First-principles data

## Y2C electride in R-3m
hybrid DFT (HSE06) results
density of states within about 0.2 eV of the Fermi level: 0.463 states/eV per atom
mean Fermi velocity: 3.972 10⁵ m/s

## CaAl2B2O7 in R32, at 4 GPa
DFT-PBEsol results
remark: without LO-TO splitting
top optical phonon: 1300 cm-1